DFT results

PBEsol ΔSCF on r2SCAN+rVV10 geometries predicts that an F atom (in C4F4; bonded to C, and to Mo of the surface; one of 2 alike) of reacted hexafluorobutadiene (split into C4F4 (on Mo) and 2 × F (on Mo)) on bare (110)-oriented molybdenum surface (surface coverage 0.89 nm⁻²) (remark: not checked against measurements; other products may be lower) has a core-level F 1s binding-energy shift (relative to F bonded to C in gaseous C4F6, 1.31 Å from its heavy neighbour, after adding the adsorbate-free surface's work function) of -4.70 eV.
r²SCAN gives B2 C1 La1 Ni2 (space group I4/mmm) a lattice constant a of 3.777 Å and a lattice constant c of 9.790 Å. Experiment gives B2 C1 La1 Ni2 (I4/mmm) a = 3.801 Å (298 K).
LDA on r2SCAN+rVV10 geometries gives (0001)-oriented wurtzite Al<sub>0.67</sub>Sc<sub>0.33</sub>N between shorted (111)-oriented aluminum electrodes (8 cation planes thick, ordered alloy with zigzag chains of the rarer cation, fcc Al strained to fit the film, abrupt single-domain model, with 1/3 F added for each outermost cation at its top interface, polarized toward the top interface) (remark: the same calculation in HSE06 missed its lab check; an electrode reconstructed) an electron barrier (interface that the polarization points away from) of 0.50 eV, an electron barrier (interface that the polarization points toward) of 0.40 eV, a hole barrier (interface that the polarization points away from) of 2.17 eV and a hole barrier (interface that the polarization points toward) of 2.27 eV.
HSE gives a defect pair of a missing O atom and a B dopant on a Si site (v<sub>O</sub>–B<sub>Si</sub>) in alpha-quartz SiO<sub>2</sub> (space group P3<sub>2</sub>21) (total magnetic moment 0 μB for q = +1 and 1 μB for q = 0, metastable configuration at q = 0) (remark: other motions may carry the capture; one vibration describes it poorly; from an extrapolated curve; such barriers missed their lab check, and real ones can be far lower) a Marcus capture barrier (hole capture at charge 0) of 0.35 eV.
transition-state theory on ωB97M(2)//PBE0-D3(BJ) gives the gas-phase reaction TeH(OtBu) → TeH(OH) + Me2C=CH2 (remark: not checked against measurements) a log10 of the high-pressure rate constant in s⁻¹ (200 °C) of -11.1, a log10 of the high-pressure rate constant in s⁻¹ (300 °C) of -6.7 and a log10 of the high-pressure rate constant in s⁻¹ (400 °C) of -3.6.
rev-vdW-DF2 gives the elementary step NbI<sub>5</sub>* + SiCl<sub>3</sub>* → NbI<sub>4</sub>* + SiCl<sub>3</sub>I* on Si-terminated NbSi<sub>2</sub>(10-12) (remark: this method missed its lab check; further bonds break past the saddle) an activation barrier from the separately adsorbed reactants of 0.45 eV.
r2SCAN+rVV10 predicts that polar orthorhombic (Pca21) Hf0.5Zr0.5O2 with La on 6.25% of the cation sites and Ta on 6.25% of the cation sites ((001) film at 0% biaxial strain, one quasi-random Hf14Zr14La2Ta2O64 cell) has a volume per cation site of 34.13 Å³, a mean polar displacement of the anions from their fluorite sites of 0.278 Å and a mean in-plane stress (positive if tensile) of 0.1 GPa.
RPBE//rev-vdW-DF2 predicts that *CH<sub>2</sub>OH → *CHOH + *H on t-WSi<sub>2</sub>(112) (tetragonal phase, Si-terminated) has an activation barrier from the adsorbed reactant of 1.71 eV.
rev-vdW-DF2 on r2SCAN+rVV10 geometries gives the reaction Si-O + NH3 → Si-NH2 + H-O of one molecule with one Si-O bond in BPSG with an atomic ratio B:P:Si = 3:2:14 (modeled as Si<sub>28</sub>B<sub>6</sub>P<sub>4</sub>O<sub>75</sub>) (a single typical 1.61 Å bond between the attacked Si (bound to 4 O) and the leaving O (bound to 2 Si, bond angle 150°)) (remark: barely checked against measurements; the glass is a bond-switching model; probably about 0.2 eV too low, to judge by coupled cluster on molecules) a transition-state energy (relative to the free gas and the empty glass) of 1.84 eV.
rev-vdW-DF2//r2SCAN+rVV10 gives the reaction Ru(cymene)(chd) → C16H21Ru* + H* (by C-H scission; Ru(cymene)(chd) = (1,3-cyclohexadiene)(p-cymene)ruthenium) on amorphous WO<sub>3</sub> with an OH density of 4.1 nm⁻², as a model of native W oxide (in-plane cell area 1.46 nm²) (remark: r2SCAN+rVV10 missed its lab check on barriers; a lower path may exist; an electron probably moves on adsorption; one patch of a glass that a learned potential made; the adsorbed molecule is an ion) an activation barrier (from the adsorbed state) of 1.49 eV.
ωB97M-V//ωB97X-D3(BJ) gives gaseous POF2 (name: difluorooxophosphorus) a change in the cation's energy on relaxing from the neutral's geometry of -1.40 eV and a change in the anion's energy on relaxing from the neutral's geometry of -0.83 eV.
r2SCAN-D4/SMD//B3LYP-D4 with no outer waters predicts that the aqueous conversion of [MnF3(H2O)3]⁻ (distorted octahedral, sextet) to [MnF3(H2O)2]⁻ (trigonal bipyramidal, sextet) (reaction balanced with liquid water) (remark: not checked against measurements) has a standard Gibbs energy change at 25 °C of -9.0 kJ/mol.